DFT results

Crystal, Symmetry, System, Theory, Harmonic mean of the directional hole effective masses [m_e]
C9H4Cl3IO, P-1, under an applied pressure of 1.5 GPa, r2SCAN+D3(BJ)-ATM, 2.267